HSE06 gives Rb₂FCl (R3̄m, rhombohedral) a formation energy of -2.36 eV per atom.